rev-vdW-DF2 gives SnPtS4 (space group P3m1) (1 + 1 superlattice) a directionally averaged hole effective mass (harmonic mean) of 1.075 m₀, a VRH shear modulus G of 24.76 GPa, an E_Hill of 61.81 GPa, a Γ-point frequency of the computational cell's topmost phonon branch of 347.4 1/cm and a Poisson's ratio from the Hill-averaged bulk and shear moduli of 0.248.
r2SCAN gives GaCa2AgTe4 (space group I-42m) a directionally averaged hole effective mass (harmonic mean) of 2.329 m₀.
TASK predicts that Al4InP4As (space group R3m) has a directionally averaged hole effective mass (harmonic mean) of 0.395 m₀.
r2SCAN gives Mg4Sr4Si3Ge (space group Pm) (remark: doubtful: the gap is so narrow that the bands may be inverted) a directionally averaged hole effective mass (harmonic mean) of 0.249 m₀.